First-principles data

crystal	space group	method	result
Rb2LaSb4O12F	R-3	r2SCAN+rVV10	energy of formation -2.07 eV/atom
Cr$_2$Ge$_3$O$_{12}$	C2/c, No. 15	r2SCAN+rVV10	net moment 0.00 μB/atom